According to PBEsol, hexagonal MoZr$_5$C$_2$N$_4$ [P-6m2] has a lowest optical phonon at the zone centre (negative if imaginary) of 69.75 cm⁻¹, a resistivity from phonons at 300 K (in the basal plane) of 39.70 μΩ cm, a resistivity from phonons at 300 K (along c) of 61.08 μΩ cm, an electron-phonon coupling constant λ of 0.417 and an electrons' mean free path at 300 K of 5.397 nm. At the BLYP level, orthorhombic HgRh$_2$Ca$_2$ [Immm] shows a formation energy of -0.7 eV/atom.